Simulation summary

HSE06 predicts that Ag3P11 [Cm, no. 8] (-3% biaxial strain in the (001) plane) has a calculated bandgap of 1.39 eV.